First-principles data

| compound | symmetry | case | functional | result | expt. |
|---|---|---|---|---|---|
| hcp Rh | P6$_3$/mmc | neutral hydrogen interstitial, supercell of 36 atoms | RPBE | electronic DOS in a window of about ±0.4 eV centered on the Fermi energy 1.698 states/eV per atom | - |
| RhAl$_3$ | P4/mmm | (110) slab, 10.1 Å thick | PBE | work function φ 4.5 eV | - |
| Hf | Fm$\bar{3}$m | (110) slab, 9.4 Å thick | rSCAN | work function φ 3.4 eV | Hf (hcp, P63/mmc): work function 3.9 eV (photoemission) |
| HfZr$_3$O$_8$ | P$\bar{4}$m2 | zirconium-site yttrium (site 1 of 2), 16.7% Y-doped | PBE | unit cell dimension a 3.643 Å; lattice parameter c 10.60 Å; mean distance between the dopant and its 4 nearest neighbours 2.266 Å; relative change in volume per atom 2.246 % | - |